aqueous [Sn(C₆H₄O₂)(OH)₄]²⁻ + 2 H⁺ + 2 e⁻ → [Sn(C₆H₄O₂)(OH)₂]²⁻ + 2 H₂O, ligand, in any protonation state: catecholate; DLPNO-CCSD(T)/CBS//B3LYP-D4 plus ωB97M-V/SMD solvation with no outer waters (remark: the same calculation in ωB97M-V/SMD missed its lab check; the method's mean absolute error on like measurements is 0.29 V); E°_red (vs. SHE): -0.16 V